When the initial uptake of tricarbonyl(trimethylenemethane)ruthenium after the inhibitor butyltrihydroxysilane (100 Pa; a layer with a one-molecule gap in each cell wherever it stays) on clean TiN(100) versus NH2/NH-terminated amorphous Si3N4 (4.3 and 4.3 nm⁻², respectively) (p_precursor = 10 Pa) is calculated with transition-state theory on optB88-vdW//r2SCAN+rVV10 (no better than guessing on published processes) (remark: r2SCAN+rVV10 missed its lab check on sticking probabilities; first steps on ideal surfaces, not a film's selectivity; one patch of a glass that a learned potential made; the slab has a lower form; this approach missed its lab check on selectivity; uptake on Si3N4 is rough; uptake on TiN(100) may be too low), the log10 of the uptake rate on TiN(100) over that on Si3N4 (150 °C) is -31.8, the log10 of the uptake rate on TiN(100) over that on Si3N4 (250 °C) is -26.2 and the log10 of the uptake rate on TiN(100) over that on Si3N4 (350 °C) is -22.3.